Simulation summary

We ran PBEsol on Ca2GeO4 in I4/mmm (at 16 GPa) and found that its CBM effective mass is 0.48 m_e.